Calculated properties

(Se2S2)(SO3F)2 (space group P-1)
functional: HSE06+D3
computed direct gap E_g^dir: 2.37 eV
mass per unit volume: 3.06 g/cm^3
formation energy ΔE_cp relative to the most competing phases: 16 meV per atom

CsRb5BaSi8O20 (space group Pm)
functional: r2SCAN
G-modulus: 19 GPa
Young's modulus: 50 GPa

WSe2 (space group P63/mmc)
functional: r²SCAN with independent particles and HSE06's gap, where absorption reaches 1 per μm
remark: by direct transitions alone, 0.92 eV above the indirect gap
photon energy at which the absorption coefficient reaches 1 μm⁻¹: 2.13 eV

MoO(OH) (space group Pmn2_1)
functional: r²SCAN+U
remark: without LO-TO splitting
top zone-centre optical mode: 2400 1/cm